DFT results

r2SCAN on a learned potential's paths gives migration of the Cu interstitial in chalcopyrite CuInSe₂ (I4̄2d) (path: the easiest) a barrier height for migration of 0.15 eV.
r2SCAN with HSE06 band edges gives S-site N (NS) in Zn₂OS (I4̄2d) a number of unpaired electrons per defect of charge +2 of 1, a number of unpaired electrons per defect of charge +1 of 0.00, a number of unpaired electrons per defect of charge 0 of 1 and a number of unpaired electrons per defect of charge -1 of 0.00.
DFT-r2SCAN predicts that the Ca₂RhCuGa(110) surface (Imm2) (outermost layer half a layer of Ga, subsurface Ca) has a surface energy of 1.1 J/m2.
DFT-HSE06 predicts that Cu vacancy in Cu2ZnSiS4 (Pmn21) has a (-/0) charge transition level above the VBM of 0.16 eV and a (-/0) charge transition level below the CBM of 2.51 eV.
r2SCAN+rVV10 with HSE06 band edges predicts that Si-site Al (AlSi) in SiSeS (C2/m) (growth conditions most conducive to defect formation) (remark: further charges may be stable) has a formation energy for EF in the middle of the band gap of 0.30 eV.
DFT-r2SCAN predicts that the ErMn₄Al₈(101) surface (I4/mmm) (outermost layer half a layer of Al, subsurface ErMn₂Al₂) has an electron work function of 4.0 eV.
DFT-r2SCAN predicts that the (100) surface of Heusler Ni2MnGe (Fm-3m) (ending in half a plane of Ni over MnGe) has a surface energy of 1.9 J/m2.
r2SCAN with HSE06 band edges gives Si on Al's site in Ba2AlNbO6 (Fm-3m) (in the growth that favours it most) (remark: further charges may be stable) an energy of formation for net charge +1 with the electron chemical potential at the VBM of -1.00 eV and an energy of formation for net charge 0 with the electron chemical potential at the VBM of 2.87 eV.